Relaxed structures from a DFT study of N on O's site next to S on O's site in HfO2 (P21/c); at a 3-fold site of O

They can include metastable forms, forms that only their symmetry keeps from distorting, and reference structures, such as a clean host or a free molecule. Many lattices were held, and may come from another functional. Learned potentials proposed many of the starting structures, and made any amorphous part.

A supercell with the defect (32 Hf, 1 N, 62 O and 1 S atoms, charge +1), relaxed in r2SCAN:
96
Lattice="1.7293 0 -10.4475 9.3624 0 5.2101 -5.1136 -10.3633 0.0068" pbc="T T T"
Hf 0.378 -2.404 -9.363
Hf -2.541 -10.21 -8.912
O -0.782 -6.086 -8.667
O 4.309 -0.95 -8.602
O 1.078 -9.01 -7.952
O 1.023 -3.863 -7.952
O 1.56 -6.5 -7.74
O 1.513 -1.357 -7.711
O -1.761 -9.495 -7.035
O 3.336 -4.274 -7.044
Hf -0.015 -5.424 -6.752
Hf 5.024 -5.33 -6.766
Hf 5.077 -0.214 -6.767
Hf 2.192 -7.978 -6.322
Hf 2.162 -2.802 -6.307
Hf 7.286 -2.795 -6.325
O -1.198 -6.939 -6.033
O 3.914 -6.888 -6.05
O 3.857 -1.669 -5.969
O 0.613 -9.104 -5.343
O 5.624 -9.063 -5.323
O 0.615 -3.933 -5.337
O 5.683 -3.892 -5.327
O 1.11 -6.439 -5.132
O 6.187 -6.389 -5.111
O 1.1 -1.254 -5.119
O 6.199 -1.249 -5.136
O 2.893 -8.598 -4.398
O 8.012 -3.462 -4.431
O 2.897 -3.417 -4.378
O -2.211 -8.64 -4.332
Hf -0.464 -7.569 -4.14
Hf 4.625 -7.566 -4.121
Hf -0.461 -2.387 -4.126
Hf 4.622 -2.354 -4.128
Hf -3.405 -10.2 -3.778
Hf 1.764 -10.146 -3.74
Hf 1.75 -4.979 -3.702
Hf 6.855 -4.952 -3.692
O -1.612 -6.014 -3.46
O 8.601 -0.845 -3.468
O 3.487 -6.017 -3.441
O 3.469 -0.765 -3.299
O 0.176 -9.062 -2.712
O 5.278 -9.039 -2.719
O 5.291 -3.857 -2.715
O 0.196 -3.83 -2.717
O 0.678 -6.54 -2.528
O 5.79 -6.535 -2.51
O 5.877 -1.398 -2.544
O 0.746 -1.305 -2.479
O 2.466 -9.535 -1.805
O 2.46 -4.397 -1.777
O 7.615 -4.359 -1.808
Hf -0.891 -5.392 -1.552
Hf 9.309 -0.219 -1.558
Hf 4.231 -5.396 -1.533
Hf 4.481 -0.296 -1.484
Hf 1.358 -7.976 -1.098
Hf 6.43 -7.994 -1.095
Hf 6.472 -2.86 -1.085
Hf 1.369 -2.826 -1.09
O -2.057 -6.946 -0.904
O 3.222 -1.915 -0.907
O 3.092 -6.94 -0.833
O 8.184 -1.763 -0.834
S -2.815 -9.859 -0.558
O -0.134 -9.12 -0.101
O 4.861 -9.128 -0.126
O 4.903 -3.961 -0.095
O -0.248 -3.944 -0.117
O 5.379 -6.451 0.105
O 0.26 -6.434 0.074
O 0.174 -1.326 0.129
O 5.447 -1.275 0.117
N -2.975 -8.703 0.71
O 2.112 -8.617 0.827
O 2.066 -3.444 0.804
O 7.191 -3.44 0.821
Hf -1.262 -7.525 1.067
Hf 3.802 -7.528 1.077
Hf 3.804 -2.39 1.077
Hf 6.01 -4.961 1.517
Hf 0.873 -4.948 1.497
Hf 0.943 -10.131 1.557
O 2.6 -6.016 1.774
O 7.806 -0.824 1.798
O 4.597 -8.979 2.511
O 4.426 -3.814 2.504
O 4.877 -6.419 2.691
O 4.941 -1.309 2.702
O 1.667 -9.486 3.434
O 6.735 -4.323 3.419
Hf 8.5 -0.219 3.728
Hf 5.42 -7.773 4.153
O 7.277 -1.722 4.381

A supercell with the defect (32 Hf, 1 N, 62 O and 1 S atoms, charge +1), relaxed in HSE06:
96
Lattice="1.7293 0 -10.4475 9.3624 0 5.2101 -5.1136 -10.3633 0.0068" pbc="T T T"
Hf 0.374 -2.401 -9.364
Hf -2.534 -10.207 -8.911
O -0.787 -6.094 -8.652
O 4.305 -0.954 -8.595
O 1.091 -9.009 -7.957
O 1.033 -3.863 -7.961
O 1.55 -6.498 -7.732
O 1.504 -1.353 -7.705
O 3.345 -4.258 -7.061
O -1.753 -9.485 -7.045
Hf -0.018 -5.424 -6.752
Hf 5.018 -5.328 -6.766
Hf 5.073 -0.214 -6.767
Hf 2.197 -7.977 -6.321
Hf 2.166 -2.801 -6.308
Hf 7.29 -2.794 -6.326
O -1.206 -6.925 -6.018
O 3.903 -6.87 -6.031
O 3.85 -1.657 -5.958
O 0.624 -9.102 -5.35
O 5.631 -9.056 -5.33
O 0.627 -3.931 -5.347
O 5.694 -3.889 -5.334
O 1.1 -6.44 -5.125
O 6.18 -6.391 -5.104
O 1.091 -1.257 -5.111
O 6.189 -1.249 -5.13
O 2.904 -8.616 -4.417
O 8.023 -3.477 -4.449
O 2.91 -3.432 -4.397
O -2.202 -8.654 -4.346
Hf -0.468 -7.568 -4.14
Hf 4.622 -7.567 -4.121
Hf -0.466 -2.387 -4.127
Hf 4.619 -2.354 -4.131
Hf -3.403 -10.201 -3.782
Hf 1.767 -10.145 -3.74
Hf 1.755 -4.978 -3.703
Hf 6.861 -4.95 -3.693
O 8.589 -0.862 -3.45
O -1.624 -6.031 -3.443
O 3.475 -6.036 -3.422
O 3.462 -0.773 -3.286
O 0.184 -9.067 -2.717
O 5.287 -9.04 -2.725
O 5.301 -3.86 -2.722
O 0.206 -3.832 -2.726
O 0.668 -6.539 -2.521
O 5.781 -6.534 -2.502
O 5.867 -1.398 -2.537
O 0.737 -1.301 -2.473
O 2.478 -9.515 -1.824
O 2.471 -4.379 -1.796
O 7.627 -4.342 -1.826
Hf -0.895 -5.394 -1.553
Hf 9.305 -0.22 -1.559
Hf 4.228 -5.398 -1.534
Hf 4.479 -0.301 -1.481
Hf 1.361 -7.978 -1.095
Hf 6.435 -7.995 -1.094
Hf 6.477 -2.862 -1.086
Hf 1.373 -2.827 -1.092
O -2.066 -6.93 -0.885
O 3.216 -1.907 -0.891
O 3.078 -6.921 -0.813
O 8.174 -1.747 -0.817
S -2.818 -9.854 -0.557
O -0.128 -9.122 -0.107
O 4.873 -9.129 -0.133
O 4.915 -3.962 -0.102
O -0.235 -3.942 -0.126
O 5.368 -6.455 0.113
O 0.249 -6.437 0.082
O 0.166 -1.32 0.135
O 5.438 -1.277 0.122
N -2.974 -8.707 0.704
O 2.124 -8.636 0.808
O 2.074 -3.457 0.79
O 7.204 -3.461 0.801
Hf -1.27 -7.523 1.069
Hf 3.797 -7.527 1.078
Hf 3.799 -2.39 1.077
Hf 6.012 -4.961 1.518
Hf 0.876 -4.947 1.496
Hf 0.947 -10.13 1.558
O 2.59 -6.031 1.791
O 7.794 -0.843 1.816
O 4.614 -8.975 2.504
O 4.436 -3.815 2.497
O 4.866 -6.415 2.701
O 4.932 -1.306 2.71
O 1.68 -9.469 3.416
O 6.746 -4.306 3.4
Hf 8.498 -0.22 3.729
Hf 5.419 -7.769 4.159
O 7.267 -1.704 4.399

A supercell with the defect (32 Hf, 1 N, 62 O and 1 S atoms, charge +1), relaxed in PBEsol:
96
Lattice="1.7293 0 -10.4475 9.3624 0 5.2101 -5.1136 -10.3633 0.0068" pbc="T T T"
Hf 0.379 -2.399 -9.362
Hf -2.543 -10.205 -8.915
O -0.784 -6.084 -8.666
O 4.308 -0.947 -8.606
O 1.08 -9.008 -7.949
O 1.024 -3.862 -7.949
O 1.562 -6.5 -7.74
O 1.512 -1.358 -7.714
O -1.758 -9.495 -7.038
O 3.339 -4.274 -7.047
Hf -0.013 -5.429 -6.751
Hf 5.028 -5.336 -6.766
Hf 5.078 -0.218 -6.768
Hf 2.19 -7.983 -6.322
Hf 2.16 -2.807 -6.308
Hf 7.284 -2.799 -6.326
O -1.2 -6.938 -6.033
O 3.913 -6.889 -6.047
O 3.856 -1.67 -5.971
O 0.614 -9.105 -5.342
O 5.626 -9.065 -5.321
O 0.615 -3.933 -5.336
O 5.686 -3.893 -5.325
O 1.11 -6.439 -5.132
O 6.187 -6.39 -5.112
O 1.099 -1.253 -5.123
O 6.198 -1.248 -5.138
O 2.896 -8.599 -4.4
O 8.015 -3.462 -4.433
O 2.9 -3.418 -4.383
O -2.208 -8.642 -4.338
Hf -0.463 -7.564 -4.141
Hf 4.628 -7.561 -4.12
Hf -0.459 -2.381 -4.126
Hf 4.623 -2.348 -4.128
Hf -3.407 -10.196 -3.777
Hf 1.761 -10.141 -3.74
Hf 1.748 -4.973 -3.703
Hf 6.853 -4.947 -3.693
O -1.616 -6.015 -3.458
O 8.598 -0.845 -3.466
O 3.484 -6.018 -3.439
O 3.469 -0.765 -3.299
O 0.175 -9.061 -2.711
O 5.278 -9.037 -2.717
O 5.29 -3.856 -2.715
O 0.196 -3.829 -2.715
O 0.677 -6.54 -2.529
O 5.79 -6.536 -2.511
O 5.878 -1.4 -2.546
O 0.747 -1.305 -2.482
O 2.466 -9.535 -1.807
O 2.464 -4.393 -1.781
O 7.618 -4.358 -1.81
Hf -0.89 -5.398 -1.551
Hf 9.311 -0.224 -1.557
Hf 4.234 -5.401 -1.533
Hf 4.482 -0.297 -1.483
Hf 1.354 -7.981 -1.098
Hf 6.428 -8 -1.096
Hf 6.47 -2.864 -1.087
Hf 1.365 -2.83 -1.09
O -2.057 -6.951 -0.903
O 3.215 -1.905 -0.906
O 3.087 -6.94 -0.831
O 8.182 -1.763 -0.832
S -2.816 -9.872 -0.545
O -0.142 -9.121 -0.099
O 4.86 -9.128 -0.124
O 4.901 -3.959 -0.096
O -0.247 -3.944 -0.115
O 0.26 -6.434 0.072
O 5.377 -6.449 0.103
O 0.176 -1.327 0.125
O 5.448 -1.276 0.118
N -2.971 -8.702 0.71
O 2.111 -8.617 0.823
O 2.07 -3.445 0.802
O 7.194 -3.442 0.818
Hf -1.263 -7.52 1.068
Hf 3.803 -7.524 1.077
Hf 3.806 -2.384 1.077
Hf 6.007 -4.956 1.517
Hf 0.872 -4.944 1.497
Hf 0.94 -10.126 1.557
O 2.599 -6.018 1.776
O 7.804 -0.824 1.8
O 4.6 -8.978 2.512
O 4.427 -3.814 2.505
O 4.878 -6.421 2.689
O 4.94 -1.31 2.701
O 1.671 -9.485 3.433
O 6.737 -4.323 3.418
Hf 8.505 -0.223 3.728
Hf 5.418 -7.781 4.155
O 7.276 -1.72 4.384

A supercell with the defect (32 Hf, 1 N, 62 O and 1 S atoms, charge +1), relaxed in RPBE:
96
Lattice="1.7293 0 -10.4475 9.3624 0 5.2101 -5.1136 -10.3633 0.0068" pbc="T T T"
Hf 0.377 -2.407 -9.362
Hf -2.55 -10.21 -8.911
O -0.77 -6.067 -8.704
O 4.314 -0.938 -8.614
O 1.061 -9.011 -7.945
O 1.006 -3.863 -7.942
O 1.575 -6.508 -7.751
O 1.52 -1.365 -7.718
O -1.779 -9.517 -7.009
O 3.315 -4.308 -7.012
Hf -0.013 -5.428 -6.754
Hf 5.031 -5.335 -6.767
Hf 5.078 -0.216 -6.769
Hf 2.187 -7.979 -6.322
Hf 2.155 -2.805 -6.303
Hf 7.281 -2.796 -6.324
O -1.18 -6.971 -6.064
O 3.937 -6.925 -6.084
O 3.868 -1.694 -5.99
O 0.599 -9.108 -5.335
O 5.616 -9.074 -5.311
O 0.597 -3.939 -5.326
O 5.665 -3.899 -5.316
O 1.125 -6.434 -5.143
O 6.204 -6.389 -5.122
O 1.111 -1.246 -5.127
O 6.211 -1.247 -5.146
O 2.868 -8.559 -4.36
O 7.986 -3.428 -4.395
O -2.234 -8.605 -4.296
O 2.868 -3.381 -4.34
Hf -0.464 -7.568 -4.141
Hf 4.627 -7.562 -4.122
Hf -0.456 -2.384 -4.125
Hf 4.619 -2.354 -4.125
Hf -3.406 -10.194 -3.77
Hf 1.761 -10.146 -3.741
Hf 1.744 -4.979 -3.701
Hf 6.848 -4.953 -3.692
O -1.586 -5.971 -3.5
O 3.512 -5.974 -3.479
O 8.624 -0.808 -3.504
O 3.484 -0.741 -3.322
O 0.162 -9.053 -2.707
O 5.262 -9.033 -2.708
O 5.276 -3.851 -2.705
O 0.18 -3.822 -2.703
O 5.89 -1.4 -2.554
O 0.692 -6.543 -2.539
O 5.803 -6.539 -2.521
O 0.764 -1.306 -2.482
O 2.435 -9.578 -1.767
O 7.591 -4.396 -1.774
O 2.434 -4.434 -1.74
Hf -0.89 -5.394 -1.553
Hf 9.31 -0.22 -1.555
Hf 4.232 -5.394 -1.533
Hf 4.482 -0.287 -1.49
Hf 1.356 -7.975 -1.101
Hf 6.424 -7.993 -1.093
Hf 6.468 -2.858 -1.085
Hf 1.365 -2.824 -1.086
O -2.025 -7 -0.956
O 3.12 -6.984 -0.874
O 3.232 -1.927 -0.939
O 8.209 -1.802 -0.868
S -2.818 -9.882 -0.548
O -0.149 -9.122 -0.094
O 4.845 -9.129 -0.114
O 4.886 -3.961 -0.088
O -0.266 -3.949 -0.106
O 0.273 -6.431 0.062
O 5.392 -6.442 0.095
O 0.183 -1.331 0.123
O 5.461 -1.271 0.111
N -2.979 -8.701 0.717
O 2.05 -3.416 0.831
O 2.084 -8.577 0.862
O 7.163 -3.396 0.86
Hf -1.258 -7.533 1.059
Hf 3.807 -7.53 1.076
Hf 3.808 -2.385 1.076
Hf 6.008 -4.959 1.517
Hf 0.871 -4.948 1.497
Hf 0.942 -10.132 1.557
O 2.623 -5.985 1.738
O 7.836 -0.781 1.761
O 4.58 -8.983 2.524
O 4.411 -3.81 2.513
O 4.892 -6.427 2.677
O 4.954 -1.314 2.692
O 1.643 -9.523 3.47
O 6.707 -4.367 3.459
Hf 8.506 -0.219 3.728
Hf 5.432 -7.784 4.145
O 7.299 -1.76 4.343
